DFT results

crystal	system	method	remark	free-surface segregation energy from an interstitial site in bulk W (negative if bound) (solute left where the cleavage finds it) [eV]
C-doped Σ11 (332)[1-10] symmetric tilt grain boundary in bcc W	Γ = 1/0.94 atoms/nm²	r²SCAN	not checked against measurements	-2.10